Calculated properties

PBE0-D3(BJ)//ωB97X-D3(BJ) run on gas-phase protolysis TaH3Cp2 + HCOOH → TaH3(HCOO)Cp + CpH (remark: the same calculation in ωB97M-V missed its lab check on transition metals' reaction enthalpies) finished: reaction enthalpy at 298 K = 90.0 kJ/mol
PBE0-D3(BJ)//ωB97X-D3(BJ) run on gas-phase protolysis Sc(Me-amd)Cp2 + HCOOH → Sc(HCOO)Cp2 + HMe-amd, HMe-amd: N,N'-dimethylacetamidine, Me-amd: N,N'-dimethylacetamidinate (remark: the same calculation in ωB97M-V missed its lab check on transition metals' reaction enthalpies) finished: reaction enthalpy at 298 K = -43.4 kJ/mol
ωB97M-V//ωB97X-D3(BJ) run on oxidative addition IrH(PF3)3(g) + CH4(g) → IrH2(CH3)(PF3)3(g) (remark: this method missed its lab check on transition metals' reaction enthalpies) finished: reaction enthalpy at 298 K = -34.2 kJ/mol, Gibbs energy of reaction at 100 °C and 1 bar = 20.2 kJ/mol, Gibbs energy of reaction at 200 °C and 1 bar = 34.9 kJ/mol, Gibbs energy of reaction at 300 °C and 1 bar = 49.4 kJ/mol, Gibbs energy of reaction at 400 °C and 1 bar = 63.7 kJ/mol
PW6B95-D3(BJ)//ωB97X-D3(BJ) run on gas-phase protolysis Ni(CH2CHCH2)2 + CH3C(O)OH → Ni(CH2CHCH2)(CH3C(O)O) + CH3CHCH2 (remark: the same calculation in ωB97M-V missed its lab check on transition metals' reaction enthalpies) finished: reaction enthalpy at 298 K = -45.3 kJ/mol